First-principles data

rev-vdW-DF2 predicts that SiHN(C(CH3)(NCH(CH3)2))(CH(CH3)2) adsorbed on Cu(111) has a smallest bond length between N of the adsorbate and Cu of the surface of 2.10 Å, a smallest bond length between Si of the adsorbate and Cu of the surface of 2.24 Å, a smallest bond length between H of the adsorbate and Cu of the surface of 1.81 Å, a longest intra-adsorbate C-C bond length of 1.53 Å, a longest intra-adsorbate C-N bond length of 1.50 Å and a r(N–Si) within the adsorbate of 1.77 Å.